Simulation summary

Within BEEF-vdW, tetragonal Cd5S4Se (No. 82) is found to have a directionally averaged hole effective mass (harmonic mean) of 0.287 m0.
Within mTASK, trigonal MgMn2O8 (magnesium manganese oxide) (No. 164) (remark: doubtful) is found to have a directionally averaged hole effective mass (harmonic mean) of 2.810 m0.
A sheet of NbSe2IBr (P-1) (2 layers) was studied in HSE06+D3(BJ) (remark: doubtful), where its directionally averaged hole effective mass (harmonic mean) equals 1.477 m0.
Within OFR2, orthorhombic Mg4SiGeO8 (No. 26) is found to have a directionally averaged hole effective mass (harmonic mean) of 2.185 m0.
monoclinic Rh2As2TeSe (No. 4) was studied in r2SCAN+D3(BJ)+SOC, where its directionally averaged hole effective mass (harmonic mean) equals 0.306 m0 and its ΔE_mix vs. P213 RhAsTe and P213 RhAsSe equals 24.96 meV per atom.
orthorhombic B8P6SbAs (No. 38) was studied in hybrid DFT (HSE06), where its directionally averaged hole effective mass (harmonic mean) equals 0.276 m0 and its ΔE_mix vs. I-42m B4P3As and I-42m B4P3Sb equals 7.488 meV per atom.
tetragonal PbCs2Cl2Br2 (No. 139) was studied in DFT (r2SCAN), where its directionally averaged hole effective mass (harmonic mean) equals 0.407 m0.
monoclinic Sb6STe8 (No. 8) was studied in MS0, where its directionally averaged hole effective mass (harmonic mean) equals 0.186 m0.
Within SCAN, InGaSSe (Pmn21) is found to have a directionally averaged hole effective mass (harmonic mean) of 0.434 m0.
A sheet of rhombohedral RaGa2Br6 (radium gallium bromide) (No. 146) (1L nanosheet) was studied in mTASK (remark: doubtful), where its directionally averaged hole effective mass (harmonic mean) equals 9.276 m0.
Sr2Nb2O7 (Cmc21) was studied in SOGGA11, where its directionally averaged hole effective mass (harmonic mean) equals 2.092 m0.
monoclinic Pt2Sn2SSe7 (No. 8) was studied in r2SCAN+rVV10, where its directionally averaged hole effective mass (harmonic mean) equals 0.412 m0.